Simulation summary

| Compound | Case | Method | Remark | Result |
|---|---|---|---|---|
| the gas-phase reaction MoOCl4 → MoOCl3 + Cl | - | r2SCAN-D4//PBE0-D3(BJ) | - | bond-breaking enthalpy at 298 K 229.9 kJ/mol |
| gas-phase reaction Ga(NHMe)3 → Ga(NHMe)2 + NHMe | - | CCSD(T)//PBE0-D3(BJ) | not checked against measurements | bond-breaking enthalpy at 298 K 347.2 kJ/mol |
| gas-phase reaction TaCl4(NiPr2) → TaCl4 + NiPr2 | - | PBE0-D3(BJ) | not checked against measurements | bond-breaking enthalpy at 298 K 298.1 kJ/mol; molar reaction entropy Δ_rS_m at 298 K and 1 bar 201 J/(mol K) |
| gas-phase reaction PCl2(OH) → PCl2 + OH | - | r2SCAN-D4//PBE0-D3(BJ) | not checked against measurements | bond-breaking enthalpy at 298 K 389.0 kJ/mol |
| gas-phase reaction Zr(NMe2)4(SMe2) → Zr(NMe2)4 + Me2S | - | CCSD(T)//PBE0-D3(BJ) | not checked against measurements | bond-breaking enthalpy at 298 K 42.8 kJ/mol |
| gas-phase reaction VPhCl3 → VCl3 + Ph | - | ωB97M-V//PBE0-D3(BJ) | not checked against measurements; unsure, as CCSD(T) disagrees | bond-breaking enthalpy at 298 K 199.4 kJ/mol; reaction Gibbs free energy at 298 K and 1 bar 149 kJ/mol; reaction Gibbs free energy at 500 K and 1 bar 113 kJ/mol; reaction Gibbs free energy at 700 K and 1 bar 78 kJ/mol |
| gas-phase reaction CrO2Et2 → CrO2Et + Et | - | CCSD(T)//PBE0-D3(BJ) | a large T1 diagnostic | bond-breaking enthalpy at 298 K 198.7 kJ/mol |
| gas-phase reaction SnH3(NEt2) → SnH2(NEt2) + H | - | ωB97M-V//PBE0-D3(BJ) | - | bond-breaking enthalpy at 298 K 299.1 kJ/mol; reaction Gibbs free energy at 298 K and 1 bar 265 kJ/mol; reaction Gibbs free energy at 500 K and 1 bar 241 kJ/mol; reaction Gibbs free energy at 700 K and 1 bar 216 kJ/mol |
| gas-phase reaction AlMe2(NMe2) → AlMe2 + NMe2 | - | ωB97M(2)//PBE0-D3(BJ) | not checked against measurements | bond-breaking enthalpy at 298 K 405.7 kJ/mol |
| the gas-phase reaction Zr(MeCp)(OiPr)3 → Zr(MeCp)(OiPr)2 + OiPr | - | PBE0-D3(BJ) | not checked against measurements | bond-breaking enthalpy at 298 K 434.0 kJ/mol; molar reaction entropy Δ_rS_m at 298 K and 1 bar 187 J/(mol K) |
| gas-phase reaction WOBr4 → WOBr3 + Br | - | ωB97M(2)//PBE0-D3(BJ) | - | bond-breaking enthalpy at 298 K 208.7 kJ/mol |
| the gas-phase reaction HfCl4(PH3) → HfCl4 + PH3 | - | ωB97M-V//PBE0-D3(BJ) | not checked against measurements | bond-breaking enthalpy at 298 K 38.8 kJ/mol; reaction Gibbs free energy at 298 K and 1 bar -1 kJ/mol; reaction Gibbs free energy at 500 K and 1 bar -29 kJ/mol; reaction Gibbs free energy at 700 K and 1 bar -56 kJ/mol |
| the gas-phase reaction SiF(NMe2)3 → SiF(NMe2)2 + NMe2 | - | ωB97M-V//PBE0-D3(BJ) | not checked against measurements | bond-breaking enthalpy at 298 K 430.6 kJ/mol; reaction Gibbs free energy at 298 K and 1 bar 371 kJ/mol; reaction Gibbs free energy at 500 K and 1 bar 329 kJ/mol; reaction Gibbs free energy at 700 K and 1 bar 288 kJ/mol |
| gas-phase reaction AsMe2(SH) → AsMe2 + SH | - | CCSD(T)//PBE0-D3(BJ) | not checked against measurements | bond-breaking enthalpy at 298 K 266.6 kJ/mol |
| gas-phase reaction Ga(OH)3 → Ga(OH)2 + OH | - | ωB97M-V//PBE0-D3(BJ) | not checked against measurements | bond-breaking enthalpy at 298 K 419.9 kJ/mol; reaction Gibbs free energy at 298 K and 1 bar 373 kJ/mol; reaction Gibbs free energy at 500 K and 1 bar 340 kJ/mol; reaction Gibbs free energy at 700 K and 1 bar 308 kJ/mol |
| the gas-phase reaction GaH2(tBu) → GaH2 + tBu | - | CCSD(T)//PBE0-D3(BJ) | not checked against measurements | bond-breaking enthalpy at 298 K 276.5 kJ/mol |
| the gas-phase reaction Ni(vtms)(CO)3 → Ni(vtms)(CO)2 + CO | vtms: vinyltrimethylsilane | r2SCAN-D4//PBE0-D3(BJ) | this method missed its lab check | bond-breaking enthalpy at 298 K 91.7 kJ/mol |
| gas-phase reaction Ti(NMe2)3(NEt2) → Ti(NMe2)3 + NEt2 | - | CCSD(T)//PBE0-D3(BJ) | not checked against measurements | bond-breaking enthalpy at 298 K 348.6 kJ/mol |
| the gas-phase reaction AlF3(SMe2) → AlF3 + Me2S | - | ωB97M(2)//PBE0-D3(BJ) | this method missed its lab check | bond-breaking enthalpy at 298 K 122.9 kJ/mol |
| the gas-phase reaction Al(EtCp)3 → Al(EtCp)2 + EtCp | - | ωB97M-V//PBE0-D3(BJ) | not checked against measurements | bond-breaking enthalpy at 298 K 274.4 kJ/mol; reaction Gibbs free energy at 298 K and 1 bar 212 kJ/mol; reaction Gibbs free energy at 500 K and 1 bar 166 kJ/mol; reaction Gibbs free energy at 700 K and 1 bar 121 kJ/mol |
| the gas-phase reaction Ti(NMe2)(OiPr)3 → Ti(OiPr)3 + NMe2 | - | r2SCAN-D4//PBE0-D3(BJ) | not checked against measurements | bond-breaking enthalpy at 298 K 301.8 kJ/mol |
| the gas-phase reaction NiCl2(NCMe) → NiCl2 + MeCN | NCMe: acetonitrile | r2SCAN-D4//PBE0-D3(BJ) | this method missed its lab check | bond-breaking enthalpy at 298 K 91.3 kJ/mol |
| gas-phase reaction PtF → Pt + F | - | ωB97M(2)//PBE0-D3(BJ) | not checked against measurements; spin-orbit coupling is treated only roughly; a ground state's spin is unsure | bond-breaking enthalpy at 298 K 302.2 kJ/mol |
| the gas-phase reaction CoCp(C4H6) → Co(C4H6) + Cp | C4H6: butadiene | r2SCAN-D4//PBE0-D3(BJ) | not checked against measurements; a ground state's spin is unsure | bond-breaking enthalpy at 298 K 415.2 kJ/mol |
| the gas-phase reaction Rh(acac)(C2H4)2 → Rh(acac)(C2H4) + C2H4 | acac: acetylacetonato | r2SCAN-D4//PBE0-D3(BJ) | not checked against measurements | bond-breaking enthalpy at 298 K 190.0 kJ/mol |
| gas-phase reaction LuEt3 → LuEt2 + Et | - | ωB97M(2)//PBE0-D3(BJ) | not checked against measurements | bond-breaking enthalpy at 298 K 269.2 kJ/mol |
| gas-phase reaction AuCl(PF3) → AuCl + PF3 | - | ωB97M-V//PBE0-D3(BJ) | this method missed its lab check | bond-breaking enthalpy at 298 K 208.7 kJ/mol; reaction Gibbs free energy at 298 K and 1 bar 161 kJ/mol; reaction Gibbs free energy at 500 K and 1 bar 127 kJ/mol; reaction Gibbs free energy at 700 K and 1 bar 94 kJ/mol |
| gas-phase reaction Zn(dmae)2 → Zn(dmae) + dmae | dmae: 2-dimethylaminoethoxo | PBE0-D3(BJ) | not checked against measurements | bond-breaking enthalpy at 298 K 382.5 kJ/mol; molar reaction entropy Δ_rS_m at 298 K and 1 bar 222 J/(mol K) |
| gas-phase reaction TeMe(iBu) → TeMe + iBu | - | CCSD(T)//PBE0-D3(BJ) | spin-orbit coupling is treated only roughly | bond-breaking enthalpy at 298 K 220.2 kJ/mol |
| gas-phase reaction BiCl2(NEt2) → BiCl2 + NEt2 | - | r2SCAN-D4//PBE0-D3(BJ) | not checked against measurements | bond-breaking enthalpy at 298 K 168.8 kJ/mol |
| gas-phase reaction In(NH2)3 → In(NH2)2 + NH2 | - | ωB97M(2)//PBE0-D3(BJ) | not checked against measurements | bond-breaking enthalpy at 298 K 305.3 kJ/mol |
| gas-phase reaction ZnMe2(NH3) → ZnMe2 + NH3 | - | CCSD(T)//PBE0-D3(BJ) | not checked against measurements | bond-breaking enthalpy at 298 K 27.4 kJ/mol |